Within AMSET without the carriers' screening of phonons (r2SCAN's bands fitted to HSE06's, with spin-orbit coupling), NaCu3TiSe4 [Cm] is found to have an electron mobility at 900 K (AMSET) of 1 cm2/V·s, an AMSET-calculated power factor (PF) at 900 K, maximised over electron concentration of 2.7 μW/(cm K²), an AMSET thermopower at n = 10¹⁹ cm⁻³ and T = 900 K of -561 uV/K, a peak n-type ZT at 900 K with an assumed lattice thermal conductivity of 0.23, an AMSET-calculated n-type mobility at 900 K along the axis with the second-highest mobility of 1 cm2/V·s and a polar optical phonon scattering rate of electrons in the pure crystal at 900 K of 460.4 per ps.

Within AMSET without the carriers' screening of phonons (r2SCAN's bands fitted to HSE06's, with spin-orbit coupling), SnBeAsP [Cc] is found to have an electron mobility at 900 K (AMSET) of 71 cm2/V·s, an AMSET-calculated power factor (PF) at 900 K, maximised over electron concentration of 59.4 μW/(cm K²), an AMSET thermopower at n = 10¹⁹ cm⁻³ and T = 900 K of -421 uV/K, a peak n-type ZT at 900 K with an assumed lattice thermal conductivity of 1.62, an AMSET-calculated n-type mobility at 900 K along the axis with the second-highest mobility of 100 cm2/V·s and a polar optical phonon scattering rate of electrons in the pure crystal at 900 K of 50.1 per ps.

Cu2WSe4 (copper tungsten selenide) [I-42m] (temperature: 900, bands: hse06, carriers: electrons, doping: 19) was studied in AMSET without the carriers' screening of phonons (r2SCAN's bands fitted to HSE06's, with spin-orbit coupling), where its electron mobility at 900 K (AMSET) equals 4 cm2/V·s, its AMSET-calculated n-type mobility at 900 K along the axis with the second-highest mobility equals 5 cm2/V·s, its polar optical phonon (POP) fraction of intrinsic electron scattering at 900 K equals 69 %, its polar optical phonon scattering rate of electrons in the pure crystal at 900 K equals 73.3 per ps, its AMSET carrier mobility at an n-type doping level of 10¹⁹ cm⁻³ and T = 900 K equals 2 cm2/V·s and its electrical conductivity σ calculated with AMSET for 10¹⁹ cm⁻³ electron doping at 900 K equals 4 S/cm.

Within AMSET without the carriers' screening of phonons (r2SCAN's bands fitted to HSE06's, with spin-orbit coupling), Al5C3N [P63/mmc] is found to have an electron mobility at 900 K (AMSET) of 22 cm2/V·s, an AMSET-calculated power factor (PF) at 900 K, maximised over electron concentration of 12.3 μW/(cm K²), an AMSET thermopower at n = 10¹⁹ cm⁻³ and T = 900 K of -384 uV/K, a peak n-type ZT at 900 K with an assumed lattice thermal conductivity of 0.70, an AMSET-calculated n-type mobility at 900 K along the axis with the second-highest mobility of 27 cm2/V·s and a polar optical phonon scattering rate of electrons in the pure crystal at 900 K of 192.9 per ps.

Within AMSET without the carriers' screening of phonons (r2SCAN's bands fitted to HSE06's, with spin-orbit coupling), MgCd3Te8 [R-3] (temperature: 900, bands: hse06, carriers: electrons, doping: 19) is found to have an electron mobility at 900 K (AMSET) of 12 cm2/V·s, an AMSET-calculated n-type mobility at 900 K along the axis with the second-highest mobility of 11 cm2/V·s, a polar optical phonon (POP) fraction of intrinsic electron scattering at 900 K of 95 %, a polar optical phonon scattering rate of electrons in the pure crystal at 900 K of 207.6 per ps, an AMSET carrier mobility at an n-type doping level of 10¹⁹ cm⁻³ and T = 900 K of 11 cm2/V·s and an electrical conductivity σ calculated with AMSET for 10¹⁹ cm⁻³ electron doping at 900 K of 18 S/cm.

Ag3TaSe4 [P-43m] (temperature: 900, carriers: electrons, doping: 19) was studied in AMSET, without screening, in r2SCAN with spin-orbit coupling, where its electron mobility at 900 K (AMSET) equals 4 cm2/V·s, its AMSET thermopower at n = 10¹⁹ cm⁻³ and T = 900 K equals -543 uV/K and its AMSET-calculated power factor (PF) at 900 K, maximised over electron concentration equals 7.1 μW/(cm K²).

Within AMSET without the carriers' screening of phonons (r2SCAN's bands fitted to HSE06's, with spin-orbit coupling), SrBa2C4N2 [P2_1/c] (temperature: 900, bands: hse06, carriers: electrons, doping: 19) is found to have an electron mobility at 900 K (AMSET) of 2 cm2/V·s, an AMSET-calculated n-type mobility at 900 K along the axis with the second-highest mobility of 2 cm2/V·s, a polar optical phonon (POP) fraction of intrinsic electron scattering at 900 K of 98 %, a polar optical phonon scattering rate of electrons in the pure crystal at 900 K of 860.8 per ps, an AMSET carrier mobility at an n-type doping level of 10¹⁹ cm⁻³ and T = 900 K of 2 cm2/V·s and an electrical conductivity σ calculated with AMSET for 10¹⁹ cm⁻³ electron doping at 900 K of 3 S/cm.

Within AMSET without the carriers' screening of phonons (r2SCAN's bands fitted to HSE06's, with spin-orbit coupling), ordered PbSe0.5S0.5 [R-3m] (temperature: 900, bands: hse06, carriers: electrons, doping: 19) is found to have an electron mobility at 900 K (AMSET) of 75 cm2/V·s, an AMSET-calculated n-type mobility at 900 K along the axis with the second-highest mobility of 76 cm2/V·s, a polar optical phonon (POP) fraction of intrinsic electron scattering at 900 K of 98 %, a polar optical phonon scattering rate of electrons in the pure crystal at 900 K of 153.3 per ps, an AMSET carrier mobility at an n-type doping level of 10¹⁹ cm⁻³ and T = 900 K of 71 cm2/V·s and an electrical conductivity σ calculated with AMSET for 10¹⁹ cm⁻³ electron doping at 900 K of 141 S/cm.

Pb2HfSe4 (lead hafnium selenide) [Pbam] (temperature: 900, bands: hse06, carriers: electrons, doping: 19) was studied in AMSET without the carriers' screening of phonons (r2SCAN's bands fitted to HSE06's, with spin-orbit coupling), where its electron mobility at 900 K (AMSET) equals 3 cm2/V·s, its AMSET-calculated n-type mobility at 900 K along the axis with the second-highest mobility equals 3 cm2/V·s, its polar optical phonon (POP) fraction of intrinsic electron scattering at 900 K equals 97 %, its polar optical phonon scattering rate of electrons in the pure crystal at 900 K equals 496.9 per ps, its AMSET carrier mobility at an n-type doping level of 10¹⁹ cm⁻³ and T = 900 K equals 3 cm2/V·s and its electrical conductivity σ calculated with AMSET for 10¹⁹ cm⁻³ electron doping at 900 K equals 5 S/cm.

Within AMSET without the carriers' screening of phonons (r2SCAN's bands fitted to HSE06's, with spin-orbit coupling), AgGaO2 [Pna21] is found to have an electron mobility at 900 K (AMSET) of 18 cm2/V·s, an AMSET-calculated power factor (PF) at 900 K, maximised over electron concentration of 3.1 μW/(cm K²), an AMSET thermopower at n = 10¹⁹ cm⁻³ and T = 900 K of -276 uV/K, a peak n-type ZT at 900 K with an assumed lattice thermal conductivity of 0.23, an AMSET-calculated n-type mobility at 900 K along the axis with the second-highest mobility of 18 cm2/V·s and a polar optical phonon scattering rate of electrons in the pure crystal at 900 K of 307.3 per ps.

Within AMSET without the carriers' screening of phonons (r2SCAN's bands fitted to HSE06's, with spin-orbit coupling), LiMoO2 [P-1] (temperature: 900, bands: hse06, carriers: electrons, doping: 19) is found to have an electron mobility at 900 K (AMSET) of 3 cm2/V·s, an AMSET-calculated n-type mobility at 900 K along the axis with the second-highest mobility of 2 cm2/V·s, a polar optical phonon (POP) fraction of intrinsic electron scattering at 900 K of 96 %, a polar optical phonon scattering rate of electrons in the pure crystal at 900 K of 384.8 per ps, an AMSET carrier mobility at an n-type doping level of 10¹⁹ cm⁻³ and T = 900 K of 3 cm2/V·s and an electrical conductivity σ calculated with AMSET for 10¹⁹ cm⁻³ electron doping at 900 K of 4 S/cm.

Within AMSET without the carriers' screening of phonons (r2SCAN's bands fitted to HSE06's, with spin-orbit coupling), Ag2AlBO4 [I-4] is found to have an electron mobility at 900 K (AMSET) of 10 cm2/V·s, an AMSET-calculated power factor (PF) at 900 K, maximised over electron concentration of 2.9 μW/(cm K²), an AMSET thermopower at n = 10¹⁹ cm⁻³ and T = 900 K of -317 uV/K, a peak n-type ZT at 900 K with an assumed lattice thermal conductivity of 0.21, an AMSET-calculated n-type mobility at 900 K along the axis with the second-highest mobility of 10 cm2/V·s and a polar optical phonon scattering rate of electrons in the pure crystal at 900 K of 407.8 per ps.

Sr2BiI (strontium bismuth iodide) [R-3m] (temperature: 900, bands: hse06, carriers: electrons, doping: 19) was studied in AMSET without the carriers' screening of phonons (r2SCAN's bands fitted to HSE06's, with spin-orbit coupling), where its electron mobility at 900 K (AMSET) equals 12 cm2/V·s, its AMSET-calculated n-type mobility at 900 K along the axis with the second-highest mobility equals 12 cm2/V·s, its polar optical phonon (POP) fraction of intrinsic electron scattering at 900 K equals 96 %, its polar optical phonon scattering rate of electrons in the pure crystal at 900 K equals 358.3 per ps, its AMSET carrier mobility at an n-type doping level of 10¹⁹ cm⁻³ and T = 900 K equals 11 cm2/V·s and its electrical conductivity σ calculated with AMSET for 10¹⁹ cm⁻³ electron doping at 900 K equals 18 S/cm.

AgScTe2 (silver scandium telluride) [R3m] (temperature: 900, bands: hse06, carriers: electrons, doping: 19) was studied in AMSET without the carriers' screening of phonons (r2SCAN's bands fitted to HSE06's, with spin-orbit coupling), where its electron mobility at 900 K (AMSET) equals 13 cm2/V·s, its AMSET-calculated n-type mobility at 900 K along the axis with the second-highest mobility equals 16 cm2/V·s, its polar optical phonon (POP) fraction of intrinsic electron scattering at 900 K equals 94 %, its polar optical phonon scattering rate of electrons in the pure crystal at 900 K equals 193.9 per ps, its AMSET carrier mobility at an n-type doping level of 10¹⁹ cm⁻³ and T = 900 K equals 12 cm2/V·s and its electrical conductivity σ calculated with AMSET for 10¹⁹ cm⁻³ electron doping at 900 K equals 21 S/cm.

Within AMSET without the carriers' screening of phonons (r2SCAN's bands fitted to HSE06's, with spin-orbit coupling), SnGeSeS [P21/m] is found to have an electron mobility at 900 K (AMSET) of 33 cm2/V·s, an AMSET-calculated power factor (PF) at 900 K, maximised over electron concentration of 38.3 μW/(cm K²), an AMSET thermopower at n = 10¹⁹ cm⁻³ and T = 900 K of -437 uV/K, a peak n-type ZT at 900 K with an assumed lattice thermal conductivity of 1.44, an AMSET-calculated n-type mobility at 900 K along the axis with the second-highest mobility of 31 cm2/V·s and a polar optical phonon scattering rate of electrons in the pure crystal at 900 K of 127.7 per ps.

Within AMSET without the carriers' screening of phonons (r2SCAN's bands fitted to HSE06's, with spin-orbit coupling), NaCu3HfSe4 (sodium copper hafnium selenide) [P-43m] (temperature: 900, bands: hse06, carriers: electrons, doping: 19) is found to have an electron mobility at 900 K (AMSET) of 28 cm2/V·s, an AMSET-calculated n-type mobility at 900 K along the axis with the second-highest mobility of 28 cm2/V·s, a polar optical phonon (POP) fraction of intrinsic electron scattering at 900 K of 92 %, a polar optical phonon scattering rate of electrons in the pure crystal at 900 K of 134.6 per ps, an AMSET carrier mobility at an n-type doping level of 10¹⁹ cm⁻³ and T = 900 K of 23 cm2/V·s and an electrical conductivity σ calculated with AMSET for 10¹⁹ cm⁻³ electron doping at 900 K of 37 S/cm.